{"formula": "SrBaAs (strontium barium arsenide)", "sg": "I4/mmm", "xc": "DFT (PBEsol)", "E_f [eV per atom]": -0.84}
{"formula": "La2LiO3H", "sg": "Immm", "xc": "RPA@r2SCAN", "E_f [eV per atom]": -2.74}
{"formula": "Al3Ga3P4As2", "sg": "P3m1", "xc": "PET-OMAD-S (machine-learned potential)", "E_f [eV per atom]": -0.43}
{"formula": "Cu2SiS4", "sg": "I-42m", "xc": "MACE-MPA-0 (machine-learned potential)", "remark": "doubtful: it relaxed to a cell whose proportions differ from the given one's by over 8%", "E_f [eV per atom]": -0.34}